Computed values

According to HISS, a near-interface Ge vacancy in HfO$_2$/Ge(001) (4.7 Å into the Ge from interface 1, upper (001) face of Ge against HfO$_2$, site bonded to 4 Ge, E$_F$ at the Ge VBM, vs. Ge) (remark: one site in one model; not converged with the cell's size; not checked against measurements) has a formation energy (charge -1) of 3.97 eV, a formation energy (charge -2) of 4.37 eV and a formation energy (charge -4) of 6.60 eV.
At the r2SCAN+rVV10//rev-vdW-DF2 level, C$_2$H$_5$* on CH$_2$CHCH$_2$-precovered Mo(110), 2.7 CH$_2$CHCH$_2$ nm⁻² (1.12 nm² surface supercell) (remark: the same calculation in rev-vdW-DF2 missed its lab check on clean surfaces) shows a formation energy (against CH4(g) and H2(g)) of 0.66 eV and a change in adsorption energy from the clean surface (positive if weaker) of 0.28 eV.
According to hybrid DFT (HSE06), substitutional F on the O site in amorphous In-Ga-O (In:Ga = 1:5) (E$_F$ = E$_C$, relative to ½F$_2$ and ½O$_2$, O site with Ga neighbors at 1.89, 1.93, 2.06 and 2.28 Å in the pristine host) (remark: a learned potential made the glass; not checked against measurements; one site in one model; includes a lasting rearrangement of the glass) has a formation energy (charge +1) of -1.06 eV.
According to rev-vdW-DF2, single H atom on the Rh(211) surface bearing 1.7 CH3C5H4 per nm² (1.78 nm² surface supercell) (remark: this method missed its lab check on clean surfaces; the layer has a lower arrangement that the search missed) has a formation energy (against H2(g)) of -0.61 eV.
At the hybrid DFT (HSE06) level, the H interstitial near the interface between HfO$_2$/SiO$_2$ and Si$_{0.5}$Ge$_{0.5}$(001) strained to Si (1.3 Å into the amorphous SiO2 from interface 1, the upper (001) face of Si0.5Ge0.5 against SiO2, bonded to 1 Si at charge +1, bonded to 1 Si at charge -1, Fermi level at the VBM of Si0.5Ge0.5, against H2 molecules) (remark: one site in one model; its rebonding leaves an atom further out short of a bond; not converged with the cell's size; not checked against measurements) shows a formation energy (charge +1) of 0.87 eV.
At the hybrid DFT (HSE06) level, nitrogen vacancy near the Si$_3$N$_4$/GaN(1-100) interface (1.3 Å inside amorphous Si$_3$N$_4$ from interface 2, site coordinated by 3 Si, Fermi level at the valence band maximum of GaN, relative to N$_2$ molecules) (remark: one site in one model; not checked against measurements) shows a formation energy (charge 0) of 3.36 eV.
According to DFT (r2SCAN), a Si vacancy near the interface of SiO2 on relaxed Si0.75Ge0.25(001) (1.2 Å into the Si0.75Ge0.25 from interface 1, at a site bonded to 1 Ge + 1 O + 2 Si, Fermi level at the VBM of Si0.75Ge0.25, against Si) (remark: one site in one model; includes a wider rearrangement of the stack; its rebonding leaves an atom further out short of a bond; not checked against measurements) has a formation energy (charge 0) of 2.64 eV.
According to RPBE//rev-vdW-DF2, Ti(C$_6$H$_6$) on the mixed silicon/titanium-terminated Ti$_5$Si$_3$ (0001) surface (remark: the same calculation in rev-vdW-DF2 missed its lab check; the program warned about an electronic state) has a formation energy (against Ti(s), CH4(g) and H2(g)) of 6.15 eV.
According to RPBE//rev-vdW-DF2, adsorbed CH on CoAl(110) (mixed Al/Co termination, Al(CH$_3$) precoverage 7.7 nm⁻²) (0.91 nm² surface supercell) (remark: the same calculation in rev-vdW-DF2 missed its lab check on clean surfaces; may include the slab's own magnetism) has a formation energy (against CH4(g) and H2(g)) of 2.02 eV and a change in adsorption energy from the clean surface (positive if weaker) of 0.77 eV.
At the RPBE//rev-vdW-DF2 level, P* on Si-terminated Mo$_5$Si$_3$(110) (* = surface-bound atom) (remark: the same calculation in rev-vdW-DF2 missed its lab check) shows a formation energy (against PH3(g) and H2(g)) of -0.95 eV.
According to rev-vdW-DF2, atomic Si adsorbed on Si-terminated Mo3Si(110) precovered with 17.7 F per nm² (1.35 nm² surface supercell) (remark: this method missed its lab check on clean surfaces; the surface itself rearranges; the layer rearranges into a higher form than its reference, and a lower one may exist; an adsorbed state may be short-lived) has a formation energy (against SiH4(g) and H2(g)) of 2.67 eV and a change in adsorption energy from the clean surface (positive if weaker) of 3.25 eV.
At the rev-vdW-DF2 level, SiCH3 adsorbed at 13.4 Si nm⁻² precoverage on the Ni-terminated δ-Ni2Si(100) surface (axes b<a<c) (1.05 nm² cell) (remark: this method missed its lab check on clean surfaces) shows a formation energy (against CH4(g), SiH4(g) and H2(g)) of -0.24 eV and a change in adsorption energy from the clean surface (positive if weaker) of 0.54 eV.